DFT results

Compound	Space group	Case	Functional	Remark	net Bader charge [e]	Nearest F–Li separation [angstrom]
lithium fluoride	Fm-3m	(111) surface, 16.1 Å thick slab, stepped cut, 5.64 × 5.64 Å surface cell, γ = 60°, F atom 0.87 Å below the topmost atom on one of the two faces	r²SCAN	a lower structure may be missing; may depend on the slab's thickness	-0.91	1.784